ordered Cd0.4Zn0.6S0.4Te0.6(11-20) surface (R3m, No. 160), 4.2 Å film by r2SCAN → surface energy per unit area 0.22 J/m²
PdRhSc2(110) surface (P4/mmm, No. 123), 6.8 Å film by HSE06 (remark: doubtful: it includes the strain energy of another functional's geometry) → surface energy per unit area 1.45 J/m²